Simulation summary

compound & space group & case & method & distance from Cr to its nearest atom (in the bulk) [Å] & Löwdin charge of Cr (in the bulk) [e] \\
\hline
Ta & Im$\bar{3}$m, No. 229 & Cr replacing Ta at a ⟨100⟩ dislocation of edge character, Burgers vector ⟨100⟩, line along ⟨011⟩, glide plane (011), one defect per 9.3 Å of line & GGA-PBEsol & 2.75 & 0.34 \\